Simulation summary

tetragonal AuInS2 in P4_2/m, No. 84 | GGA-PBEsol | conduction-band effective mass: 0.91 m0
InGa2Al3Se3S3 in P31m | TASK | conduction-band effective mass: 0.61 m0
MgCdZnSe2S in C2 | r²SCAN | conduction-band effective mass: 0.17 m0
rhombohedral ordered Mg0.4Zn0.6S0.8Se0.2 in R3m, No. 160 | r²SCAN | conduction-band effective mass: 0.21 m0
tetragonal BaYTe2F in P4/mmm, No. 123 | GGA-PBEsol | conduction-band effective mass: 0.22 m0
Rb4Pd2Se3S in Cm | HSE (remark: doubtful) | conduction-band effective mass: 0.61 m0
rhombohedral Sr2SI2 in R-3m, No. 166 | r2SCAN+D3(BJ) | conduction-band effective mass: 0.80 m0
monoclinic SnBiF5 in C2/c, No. 15 | PBEsol+D3(BJ) | conduction-band effective mass: 0.51 m0
triclinic LiGaGeSeS3 in P1, No. 1 | r2SCAN+D3(BJ)-ATM | conduction-band effective mass: 0.96 m0
triclinic InPOTeSe2 in P1, No. 1 | r2SCAN+D3(BJ)-ATM | conduction-band effective mass: 0.83 m0
tetragonal KNaS in P4/nmm, No. 129 | mBEEF | conduction-band effective mass: 0.37 m0
monoclinic Ga2Se2S3 in C2/m, No. 12 | HSE06+D3(BJ) | conduction-band effective mass: 0.24 m0
tetragonal Cs2SnCl4IBr in I4mm, No. 107 | GGA-PBEsol | conduction-band effective mass: 0.42 m0
trigonal ordered Cs1.5Na0.5WO4 in P-3m1, No. 164 | r²SCAN (remark: doubtful) | conduction-band effective mass: 0.53 m0
trigonal MgGeN2 in P3m1, No. 156 | TASK | conduction-band effective mass: 0.20 m0
rhombohedral ordered Mg0.5Hg0.5S in R-3m, No. 166 | MGGAC | conduction-band effective mass: 0.46 m0
orthorhombic MgScGaO4 in Imma, No. 74 | r²SCAN | conduction-band effective mass: 0.44 m0
tetragonal ordered Sn0.25Ge0.75Se2 in P-4, No. 81 | GGA-PBEsol | conduction-band effective mass: 0.35 m0
tetragonal Cd5In2S8 in I-4m2, No. 119 | r²SCAN | conduction-band effective mass: 0.18 m0
orthorhombic ordered Cd0.6Zn0.4Te in Imm2, No. 44 | LDA | conduction-band effective mass: 0.07 m0
Mg3Hf3Ir3InGa2 in Imm2 | GGA-PBEsol (remark: doubtful) | conduction-band effective mass: 1.21 m0
MgZn3F8 in Immm | r2SCAN+D4 | conduction-band effective mass: 0.48 m0
monoclinic YBi3O2S4 in Cm, No. 8 | LDA | conduction-band effective mass: 0.19 m0
rhombohedral ordered Mg0.25Cd0.75Se0.25Te0.75 in R3m, No. 160 | GGA-PBEsol | conduction-band effective mass: 0.08 m0